We ran PBEsol on rescaled r²SCAN geometries on Cl at a vacancy trap on the Al sublattice of scandium trialuminide [Pm3̄m] (Cl coordination: 8 Al + 4 Sc, incl. E_f(V_Al) vs. elemental Al, Cl source: HCl, H₂ released) (remark: not checked against measurements) and found that its solution energy (without zero-point energy) is 2.17 eV and its solution energy (with zero-point energy from r2SCAN) is 2.14 eV.

We ran DD-PBE0 on r²SCAN geometries on a single interstitial Mg atom in a-Si₂N₂O (charge q = +1, E_F − E_VBM = E_g/2, mean of the per-cell minimum-energy sites) (remark: not checked against measurements; a learned potential made the glass; the guest binds to a flaw of the glass in some cells; charge or spin leaves the guest in some cells) and found that its solution energy (against a free Mg atom) is -1.69 eV.